Calculated properties

crystal, space group, functional, crystallographic density Dx [g/cc], ΔE vs. competing phases [meV per atom], cohesive energy per atom [eV atom⁻¹]
BaPbS3, Pnma, r2SCAN, 5.62, 160, 3.85